First-principles data

- orthorhombic Al2Pt3La(110) surface (space group Cmcm), thickness t = 12.7 Å: DFT-r2SCAN calculated band gap 0.00 eV
- Ga3AlN4 (space group Cm): r2SCAN+D3(BJ) (remark: doubtful: it includes the strain energy of another functional's geometry) energy of formation -0.97 eV per atom
- UBN (space group Cmcm), (100) surface, 7.1 Å film: DFT-r2SCAN calculated band gap 0.00 eV
- AgAlS2 (space group P3m1), Ta substituting for Ag, 1 in 9: DFT-r2SCAN net spin moment of the cell 3.933 μB, largest spin moment on one atom 1.504 μB
- rhombohedral BiKTe2(11-20) surface (space group R-3m), thickness t = 9.0 Å: r2SCAN+D4 calculated band gap 1.62 eV
- Ga4Al3P7 (space group I-4m2), Si substituting for P (site 3 of 4), 14.3% Si: vdW-DF (remark: doubtful) net spin moment of the cell 0.143 μB, largest spin moment on one atom 0.092 μB
- LaPd2Ga (space group R-3m), (11-20) surface, 6.6 Å film: DFT-r2SCAN density of states within about 0.2 eV of the Fermi level 0.569 states/eV per atom
- monoclinic Si7Ge2Sn5 (space group Cm), neutral Va_Ge (next to 1 Si and 3 Sn), 42-atom host supercell, chemical potentials taken from the elemental phases: AM05 (remark: doubtful: it includes the strain energy of another functional's geometry) defect formation energy 1.43 eV
- Co2Hf3Si4 (space group C2/m): DFT-PBEsol density of states within about 0.4 eV of the Fermi level 0.565 states/eV per atom
- BaSr2Zn4 (space group Immm), (100) surface, 6.6 Å film: DFT-r2SCAN work function 2.96 eV
- rhombohedral AgBa6N (space group R-3), neutral Va_N, simulation box of 32 atoms: DFT-HSE06 density of states within about 0.4 eV of the Fermi level 0.921 states/eV per atom
- Cd4HgZnSe6 (space group P3m1), neutral Cd-on-Hg antisite, 48-atom cell, from the pure elements: PET-OMAD-S (machine-learned potential) defect formation energy -0.74 eV
- tetragonal Al3FeMn2(110) surface (space group P4/mmm), thickness t = 6.0 Å: DFT-r2SCAN (remark: doubtful: it includes the strain energy of another functional's geometry) surface energy 1.69 J/m²
- monoclinic Zn4HgSeTe4(010) surface (space group Cm), thickness t = 8.6 Å: DFT-HSE06 calculated smallest direct gap 2.328 eV
- monoclinic Sn5La2 (space group P2/m), Ba_La (12-fold site), 1 out of 8: vdW-DF2 (remark: doubtful: it includes the strain energy of another functional's geometry) substitution energy 0.58 eV
- MoO2Cl2, F_O (site 2 of 2) in a sheet, 1 out of 8: N12 ionization potential 6.23 eV
- rhombohedral Bi4Rh2Mg (space group R-3m), Ag_Mg, 1 out of 4: MS-B86bl density of states within about 0.4 eV of the Fermi level 0.547 states/eV per atom
- Sr2Ni3 (space group Cmce), (110) surface, 4.5 Å film: DFT-PBEsol calculated band gap 0.00 eV
- cubic V(11-20) surface (space group Im-3m), thickness t = 10.7 Å: rev-vdW-DF2 (remark: doubtful: it includes the strain energy of another functional's geometry) surface energy 2.63 J/m² [measured: V (bcc, Im-3m): mean surface energy = 2.5 J/m²]
- NbRh3 (space group Pm-3m), Cu substituting for Rh, 16.7% Cu: vdW-DF-cx density of states within about 0.4 eV of the Fermi level 0.552 states/eV per atom
- orthorhombic ZnSi2O5(001) surface (space group Cmcm), thickness t = 9.7 Å: DFT-PBEsol ionization potential 7.40 eV
- orthorhombic Sc2S3 (space group Fddd), Ni_Sc (site 2 of 2), 1 out of 16: DFT-r2SCAN substitution energy 5.97 eV
- tetragonal Al3ScGe2Se2 (space group I4/mmm): DFT-r2SCAN density 4.521 g/cm³, mean distance to the nearest neighbour 2.646 Å, lattice constant a 5.442 Å, lattice constant c 10.64 Å, mean distance from Sc to its 6 nearest neighbours 2.720 Å, mean distance from Al to its 6 nearest neighbours 2.695 Å
- orthorhombic SnGa4Pd3Ba2 (space group C222), Al_Ga (site 1 of 3), 1 out of 12: DFT-r2SCAN density of states within about 0.4 eV of the Fermi level 0.513 states/eV per atom